First-principles data

With HSE12s, we obtain for MgIr2Sn2 (space group P-3m1) a volume per atom of 18.5 Å³/atom.